Simulation summary

When cubic sodium gold zirconium selenide NaAu3ZrSe4 (No. 215) is calculated with DFT (PBEsol), the lowest optical phonon at the zone centre (negative if imaginary) is 23.76 cm⁻¹.
When orthorhombic sodium calcium chloride Na2CaCl4 (No. 65) is calculated with DFT (r2SCAN), the lowest optical phonon at the zone centre (negative if imaginary) is 65.88 cm⁻¹, the mean electronic relative permittivity is 2.412 and the long-wavelength refractive index (mean over directions) is 1.553.
When trigonal lead mercury zinc sulfide Pb3Hg2ZnS6 (No. 156) is calculated with PET-OMAD-S (machine-learned potential), the volume is 28 Å³/atom.
We ran MS-B86bl on Si2Ge3C (Imm2) (at 5 GPa) and found that its density of states within about 0.2 eV of the Fermi level is 0.028 states/eV per atom.
When Hf4NiZn (Cmmm) (on the lattice of Hf4PdZn) is calculated with DFT (PBEsol) (remark: without LO-TO splitting), the top optical phonon is 171 cm-1.
We ran PET-OMat-S (machine-learned potential) on orthorhombic yttrium gold germanide Y2AuGe (No. 38) and found that its lowest optical phonon at the zone centre (negative if imaginary) is 77.05 cm⁻¹.
When rhombohedral GeBiTe3 (No. 148) is calculated with rVV10, the shear modulus (Hill average) is 13.94 GPa, the Young's modulus (Hill average) is 35.68 GPa, the elastic constant C11 is 57.81 GPa, the elastic constant C12 is 18.48 GPa, the elastic constant C13 is 17.69 GPa and the elastic constant C33 is 31.11 GPa.
When Nb2Ag (I4/mcm) is calculated with DFT (PBEsol), the volume is 18 Å³/atom.